Computed values

(010) BeSeTe3Zn3 surface [#8], film thickness 8.3 Å | hybrid DFT (HSE06) | average nearest-neighbour interatomic distance 2.432 angstrom | film thickness (nucleus to nucleus) 7.166 angstrom | shortest interatomic distance 2.147 angstrom
InGa4Sb5 [Imm2], (100) surface, 8.8 Å film | DFT (r2SCAN) | average nearest-neighbour interatomic distance 2.665 angstrom | film thickness (nucleus to nucleus) 7.343 angstrom | shortest interatomic distance 2.633 angstrom